Computed values

amorphous oxide with a metal composition of In:Ga:Zn = 1:3:6, O atom (bonded to 4 Zn; 3.90 Å from the defect) at an O vacancy holding one H (charge -1; as H on metal; the missing O was bonded to 1 Ga and 3 Zn; nearest metals Zn at 1.5 Å, Ga at 1.7 Å, Zn at 2.0 Å, Zn at 2.3 Å and Ga at 3.5 Å) by r²SCAN (remark: not checked against measurements; a learned potential made the glass; metals trap two of the electrons, and in HSE06 such forms are almost never as stable as charge +1; without the cell's charged background, about 0.2 eV higher per unit of positive charge; with the core hole its sign may differ) -> initial-state ΔBE(O 1s) vs. the O mean in the defect-free film -0.20 eV, O 1s binding energy shift without final-state effects, relative to the same atom in the absence of the defect -0.03 eV
gas-phase dissociative ionization e⁻ + Ti(NMe2)3(SMe) → Ti(NMe2)2(SMe)⁺ (rearranged) + NMe2 + 2 e⁻ by PBE0-D3(BJ)//ωB97X-D3(BJ) (remark: not checked against measurements) -> reaction threshold energy from thermochemistry at 0 K 9.34 eV
6-layer WS2 film with stacking AbA BcB CaC BcB AbA BcB, lettered from the bottom, stacking notation starts at the bottom, capitals mark anions by optB86b-vdW (remark: not checked against measurements; this method probably binds layers somewhat too strongly) -> per-interface interlayer cohesive energy 25.14 meV/Å^2
amorphous oxide with a metal composition of In:Ga:Zn = 2:1:3, O atom (bonded to 3 In and 1 Zn; 3.95 Å from the defect) at interstitial H (charge +1; as a hydroxyl; nearest metals Zn at 2.6 Å, Ga at 2.8 Å, In at 2.8 Å, In at 2.8 Å and Ga at 2.9 Å) by r²SCAN (remark: such values missed their lab check; a learned potential made the glass; includes a lasting rearrangement of the glass) -> ¹⁷O quadrupolar coupling constant C_Q 2.96 MHz, η_Q 0.59
gaseous CH3I, name: iodomethane by G0W0@ωB97X-D3(BJ)//ωB97X-D3(BJ) (remark: not checked against measurements) -> binding energy of occupied level 4 counted down from the HOMO, degenerate levels counted once 20.4 eV, binding energy of occupied level 5 counted down from the HOMO, degenerate levels counted once 24.0 eV
Ca-Ge co-doped wurtzite GaN with 12.5% Ca and 12.5% Ge on the cation sites, 0 GPa, Ga36Ca6Ge6N48 quasirandom supercell, single configuration by r2SCAN+rVV10 -> average Bader charge per Ga atom 1.65 e, average Bader charge per Ge atom 2.04 e, average Bader charge per Ca atom 1.44 e, average Bader charge per N atom -1.67 e
the aqueous cleavage of the Si-C bond of SiF3-C6H5 (a cluster model of a low-k film, as made or after a plasma) by HF, 3 further explicit waters, etchant at 1 mol/L, associative path by LC-ωPBE-D3(BJ)/SMD//B3LYP-D4 (remark: this method missed its lab check; the change with temperature is unreliable) -> decadic logarithm of the Eyring–Polanyi rate per bond in s⁻¹ at 80 °C with etchant at 1 mol dm⁻³ -5.5
β-Si3N4(0001) with surface densities of 6.0 nm⁻² for NH2 and 6.0 nm⁻² for NH, band of the scissor of NH2 bonded to Si (4 modes per cell) at the reacting site before the step N-H* + HfCl4 → N-HfCl3* + HCl, A_cell = 1.5 nm² by rev-vdW-DF2 (remark: not checked against measurements) -> IR band intensity per simulation cell (electric field along the surface normal) 120 km/mol
SiHF2 on Ir(100) by rev-vdW-DF2 -> q_ads (Bader) 0.39 e, work function change upon adsorption at one adsorbate per 1.19 nm² 0.28 eV, highest harmonic vibrational frequency of the adsorbate 2154 cm-1
Si, In substitutional paired with Cr in an interstitial position, charge +1, spin 2, about Cs symmetry, nucleus: Si with 4 Si at 2.32 to 2.42 Å and 1 Cr at 2.52 Å, 2.52 Å from the atom with the most spin, mean of 2 alike by PBEsol on HSE06 geometries (remark: the isotropic part lacks core polarization) -> ²⁹Si a_iso 4.91 MHz, ²⁹Si anisotropic HFCC A_aniso (A∥ = A_iso + 2A_aniso) 1.28 MHz
2H-WSe2 (P63/mmc) with F on 1% of the Se sites (3.2×10²⁰ cm⁻³), bulk layered crystal, periodic array of neutral dopants, at the undoped r2SCAN+rVV10 lattice, site symmetry m, no spin-orbit coupling by r2SCAN on r2SCAN+rVV10 geometries (remark: not checked against measurements; another form is close in energy, and other methods may prefer it) -> conduction valley energy at k = K + 0.25(H − K) relative to the CBM in the undoped host 0.256 eV, shift on doping of the conduction valley located 0.25 of the way from K to H relative to the conduction band minimum -0.017 eV, E_VBM − E_v(K) in the undoped host 0.224 eV, doping-induced change in the energy separation between the valence band maximum and the valence valley at K 0.002 eV
reaction H2* + I* → HI* + H* on Al-terminated Al3Ta(110) precovered with 6.5 I per nm², lateral cell area: 1.4 nm² by optB88-vdW//rev-vdW-DF2 (remark: the same calculation in rev-vdW-DF2 missed its lab check on clean surfaces' barriers; the surface itself rearranges; the layer rearranges into a lower form than its reference; the layer has a lower arrangement that the search missed; the layer rearranges into a higher form than its reference, and a lower one may exist; only an estimate, as no saddle converged) -> reverse barrier height, E_b,rev, from products at infinite separation on the surface 1.15 eV
hydroxylated α-Al2O3(0001) surface with 15.3 bridging OH groups per nm², band of the O-C stretch of CH3 bonded to O (2 modes per cell) at the reacting site after the step O-H* + SiPh(OMe)3 → O-SiPh(OMe)2* + MeOH, A_cell = 1.4 nm² by GGA-PBEsol (remark: not checked against measurements; the product may have lower forms) -> IR band intensity per simulation cell (electric field along the surface normal) 63 km/mol
otherwise H-covered Ge(110), gain peak (mostly the antisymmetric B-H stretch of BH2 bonded to two Ge) in the infrared difference spectrum (after less before, reacting groups only, field normal to the surface, 20 cm-1 line width) of the step B2H6(g) → BH3* + BH3(g) (at two bonded surface atoms (bare Ge and bare Ge)), 1.4 nm² cell by r2SCAN+rVV10 (remark: the product may have lower forms) -> band position (harmonic approximation) 2653 cm-1
amorphous oxide with a metal composition of In:Ga:Zn = 3:1:2, O atom (neighbours Ga at 1.86 Å (which has 4 O), Ga at 1.89 Å (4 O), Ga at 1.98 Å (3 O); 3.29 Å from the defect) at an O vacancy (charge 0; the missing O was bonded to 2 In, 1 Ga and 1 Zn; nearest metals In at 1.7 Å, Ga at 1.8 Å, In at 2.7 Å, Zn at 2.7 Å and Ga at 3.6 Å) by HSE06 on r2SCAN geometries (remark: such values missed their lab check; a learned potential made the glass) -> ¹⁷O quadrupolar coupling constant C_Q 4.93 MHz, η_Q 0.48
monoclinic ZrO2 in P2_1/c, Ge-on-Zr substitution paired with a Si-on-Zr substitution, charge -2, C1 symmetry, local vibrational mode: the 2nd highest of 3 by RPBE at r2SCAN's lattice (remark: its lab check passed, but had no case like this; the structure may be metastable in r2SCAN) -> harmonic wavenumber ν̃ 876 cm-1
protonolysis reaction MoF5(g) + HCOOH(g) → Mo(HCOO)F4(g) + HF(g) by r2SCAN-D4//ωB97X-D3(BJ) (remark: the same calculation in ωB97M-V missed its lab check on transition metals' reaction enthalpies) -> 298 K reaction enthalpy -23.2 kJ mol⁻¹
α-cristobalite SiO2(101) with 4.9 single silanols per nm², etch step (*O)2SiCl2 + Cl2(g) → (*O)SiCl3 + *OCl (Cl2 breaking the Si-O back bond; once the site has reacted with 1 HCl), 1.63 nm² cell by HSE06-D3(BJ)//r2SCAN+rVV10 -> calculated electronic band gap of the thin slab prior to the step, with surface states included 7.57 eV, pre-reaction highest occupied energy level of the slab with respect to vacuum -8.99 eV, slab conduction band minimum (CBM) including surface states, relative to vacuum, before reaction -1.42 eV, calculated post-reaction thin-slab bandgap (products adsorbed, surface states included) 5.39 eV
fault into which the 1/2[1 -1 1] APB on (2 3 1) relaxes in CsCl-type OsAl (final fault vector about [0.65 -0.62 0.57]) by GGA-PBEsol (remark: not checked against measurements; it slid to another displacement vector as it relaxed) -> interfacial energy of the antiphase boundary 0.493 J/m2
cyclo[CCHCHCHCH] adsorbed on Si-terminated MnP-type RhSi(011) (axes b < a < c) precovered with 15.2 Si per nm², lateral cell area: 1.58 nm² by optB88-vdW//rev-vdW-DF2 (remark: the same calculation in rev-vdW-DF2 missed its lab check on clean surfaces) -> formation energy referenced to gas-phase CH4 and H2 5.14 eV, adsorption energy difference from the bare surface (positive if weaker) -0.41 eV
reaction Rh(hfac)(CO)2* + O* → Rh(hfac)(CO)* + CO2* on Rh(211) precovered with 5.6 O per nm², 1.78 nm² cell, hfac: hexafluoroacetylacetonate by harmonic transition-state theory on optB88-vdW//rev-vdW-DF2 (remark: the same calculation in rev-vdW-DF2 missed its lab check on clean surfaces' barriers; the layer rearranges into a higher form than its reference, and a lower one may exist; the barrier may be too high, as the path starts above the reactants' lowest state; the barrier may be too low, as DFT didn't follow the whole path; may be too fast, as any rise to the separated fragments isn't counted) -> log10 of the forward rate constant in s⁻¹ at 200 °C, per site at unit coverages -4.0, log10 of the forward rate constant in s⁻¹ at 300 °C, per site at unit coverages -1.0, log10 of the forward rate constant in s⁻¹ at 400 °C, per site at unit coverages 1.0
Pd_2/O-TiN(111) (full O layer on the next N sites), best structure from the search, no reaction with the substrate by GGA-PBEsol (remark: the same calculation in r2SCAN+rVV10 missed its lab check; an idealized termination) -> E_b = [n E_adatom/slab − E_cluster/slab − (n − 1) E_slab]/n 0.14 eV, energy to remove one atom from the cluster as an isolated adatom 0.28 eV, energy per atom relative to the bulk metal 2.53 eV, E_b/n relative to isolated gas-phase atoms (positive = bound) 1.91 eV
Ru in P6_3/mmc, W-O pair (W on Ru's site and interstitial O), supercell with 96 lattice sites by r²SCAN (remark: not checked against measurements; the interaction reaches far, so further shells and periodic images may matter; only an order of magnitude, with no vibrational entropy) -> log₁₀ K_pair at 100 °C (dilute-limit equilibrium ratio of pair concentration to the product of isolated-solute concentrations, all per host atom) 5.6, log₁₀ K_pair at 400 °C (dilute-limit equilibrium ratio of pair concentration to the product of isolated-solute concentrations, all per host atom) 3.3
the product complex of the gas-phase abstraction InF3 + GeH3 → InF2 + GeH3F, doublet by ωB97X-D3(BJ) -> In-F internuclear distance for the bond broken in going from reactants to products 2.29 angstrom, Mayer bond order of the In–F bond broken in the reaction 0.21, Ge–F distance (bond formed in the reaction) 1.81 angstrom, Mayer bond order of the Ge–F bond formed in the reaction 0.69